DFT results

* Nb3V2Ge (P1): DFT (r2SCAN) net magnetic moment 0.01 μB/atom
* CuW2O6 (Immm): DFT (r2SCAN) net magnetic moment 0.00 μB/atom
* melanothallite (Cu₂OCl₂): r²SCAN+U net magnetic moment 0.00 μB/atom
* Ba4CoO4S (P3m1): DFT (r2SCAN) net magnetic moment 0.00 μB/atom
* tetragonal WMo₂N₆ (I4₁/amd, No. 141): DFT (r2SCAN) net magnetic moment 0.00 μB/atom
* orthorhombic Cu₄O (Pmmm, No. 47): DFT (r2SCAN) (remark: the magnetic order is undecided) net magnetic moment 0.02 μB/atom
* HfFe3Ag2As4 (P21/m): r²SCAN+rVV10 (remark: the magnetic order is undecided) net magnetic moment 0.27 μB/atom
* monoclinic Ag₂HfVO₅ (C2/c, No. 15): r²SCAN+U net magnetic moment 0.00 μB/atom
* TlAgSe (P21/m): DFT (r2SCAN) net magnetic moment 0.00 μB/atom
* monoclinic BaCo₂NbN₃ (P2₁/m, No. 11): DFT (r2SCAN) (remark: the magnetic order is undecided) net magnetic moment 0.54 μB/atom
* V2Mo3N6 (P63/mcm): DFT (r2SCAN) (remark: the magnetic order is undecided) net magnetic moment 0.00 μB/atom
* tetragonal Rh₆BeAl₅ (P4/mmm, No. 123): DFT (r2SCAN) net magnetic moment 0.00 μB/atom
* tetragonal Ti₂Si (I4/mcm, No. 140): DFT (r2SCAN) net magnetic moment 0.00 μB/atom
* monoclinic CuMoTe₂S₆ (Pm, No. 6): r²SCAN+rVV10 net magnetic moment 0.00 μB/atom
* trigonal FeHgSn₂ (P3̄m1, No. 164): DFT (r2SCAN) (remark: the magnetic order is undecided) net magnetic moment 0.01 μB/atom
* trigonal Fe₂ScIrO₆ (P3̄m1, No. 164): DFT (r2SCAN) net magnetic moment 0.00 μB/atom